Calculated properties

Q: What does DFT (PBE) give for sulfur incorporated on the iodine sublattice in KO4I (I41/a, tetragonal) (1 out of 4)?
A: The net spin moment of the cell is 1 μB and the largest spin moment on one atom is 0.154 μB.

Q: What does DFT (PBE) give for neutral interstitial phosphorus in orthorhombic cadmium diphosphide (periodic cell with 24 atoms) (remark: doubtful)?
A: The net spin moment of the cell is 0.332 μB and the largest spin moment on one atom is 0.060 μB.